| Crystal | Symmetry | Method | Result |
|---|---|---|---|
| TaFeSi2 | Immm, #71 | DFT-r2SCAN | Drude plasma energy ħΩ_p 2.20 eV; √⟨v_F²⟩ 2.61 ×10⁵ m/s; λ × ρ_0 28.5 ×10⁻¹⁶ Ω m²; minimum plasma frequency 1.92 eV; Drude plasma energy (maximum over directions) 2.39 eV; best-axis ρλ 24.6 ×10⁻¹⁶ Ω m² |
| Zr7Sn | Fm-3m, #225 | DFT-r2SCAN | Drude plasma energy ħΩ_p 4.24 eV; √⟨v_F²⟩ 3.44 ×10⁵ m/s; λ × ρ_0 10.4 ×10⁻¹⁶ Ω m² |